## Tm₆Pb₂BaS₁₂ (P-6)
r²SCAN results
formation energy from the elements: -2.1 eV/atom

## ZrCl₂F₂ (I4/mmm)
r2SCAN+rVV10 results
formation energy from the elements: -3.0 eV/atom